Computed values

CoSbS2 [R-3m] by HSE06 hybrid DFT => calculated band gap 0.0 eV
Ca2LaNbO6 [R3] by GW (G₀W₀@r²SCAN) => calculated band gap 5.9 eV